Ca$_{3}$Cu$_{2}$N$_{3}$ (space group I4/mmm) was studied in r2SCAN, where its cell volume per atom equals 15.3 Å3/atom.
BaBiPo$_{2}$Te (space group P4/nmm) was studied in rev-vdW-DF2, where its cell volume per atom equals 37.6 Å3/atom.
NbOBr$_{3}$ (space group Imm2) was studied in r2SCAN+D4, where its cell volume per atom equals 28.0 Å3/atom.
CaTbBiTe (space group P4/mmm) was studied in PBEsol, where its cell volume per atom equals 30.6 Å3/atom.
Within r2SCAN+rVV10, PbGeTe$_{2}$ (space group R3m) is found to have a cell volume per atom of 30.6 Å3/atom.
Within r2SCAN, LiPd$_{2}$Al (space group I4/mmm) is found to have a cell volume per atom of 13.4 Å3/atom.
Within r2SCAN, CsHfF$_{5}$ (space group Cmm2) is found to have a cell volume per atom of 17.1 Å3/atom.
Within r2SCAN+U, LiLa$_{2}$FeO$_{6}$ (space group R$\bar{3}$) is found to have a cell volume per atom of 11.3 Å3/atom.
Within r2SCAN, CaBiH (space group P4/nmm) is found to have a cell volume per atom of 22.4 Å3/atom.
Li$_{2}$PtBi (space group F$\bar{4}$3m) was studied in r2SCAN, where its cell volume per atom equals 17.2 Å3/atom.
Ge$_{2}$As$_{2}$SeCl$_{4}$ (space group Imm2) was studied in r2SCAN+D4, where its cell volume per atom equals 28.8 Å3/atom.
Within r2SCAN+rVV10, BiCO2I3 (space group R32) is found to have a cell volume per atom of 31.9 Å3/atom.
W$_{2}$O$_{3}$Cl$_{4}$ (space group C2/m) was studied in r2SCAN+D4, where its cell volume per atom equals 20.2 Å3/atom.
V$_{4}$MoO$_{13}$ (space group Pmm2) was studied in r2SCAN, where its cell volume per atom equals 13.1 Å3/atom.
Within PBEsol, BaSrNCl (space group P2$_{1}$/m) is found to have a cell volume per atom of 24.5 Å3/atom.
Na$_{2}$PdZnH$_{6}$ (space group Fm$\bar{3}$m) was studied in PBEsol, where its cell volume per atom equals 9.4 Å3/atom.